With rev-vdW-DF2//r2SCAN+rVV10, we obtain for the reaction HfI4 → HfI3* + I* at a full inhibitor layer of (dimethylamino)trimethylsilane (bound by SiMe3(NMe2) → SiC5H14N* + ½ H2; 1.9 per nm²) on bare ruthenium(0001) (simulation cell cross-section 1.57 nm²) (remark: not checked against measurements; other bonds change too; the inhibitors move aside, over an unknown barrier) an energy change of reaction from isolated reactants to adsorbed products of -3.18 eV.

With RPBE//rev-vdW-DF2, we obtain for the H-transfer step from adsorbed CHOH to the Mo(111) surface, CHOH* → COH* + H* (remark: not checked against measurements) an energy change of the surface reaction, each species adsorbed on its own of -0.41 eV.